{"formula": "Sn2SiGe3(100) slab", "sg": "I-4m2", "case": "hydrogen-terminated film, 8.4 Å thick", "xc": "LDA", "VBM depth below vacuum [eV]": 4.5}
{"formula": "Ga2TeS", "sg": "P-3m1", "case": "isolated sheet, 1-layer-thick film", "xc": "TM", "remark": "doubtful", "VBM depth below vacuum [eV]": 4.8}
{"formula": "CaYAgS3", "sg": "P21/m", "case": "(100) surface, 7.3 Å film", "xc": "HSE", "VBM depth below vacuum [eV]": 5.5}
{"formula": "rutile SnO2", "sg": "P42/mnm", "case": "(101) surface, 10.7 Å film", "xc": "TASK", "VBM depth below vacuum [eV]": 7.4, "lab value": "SnO2 (P42/mnm): ionisation energy 8.6 eV"}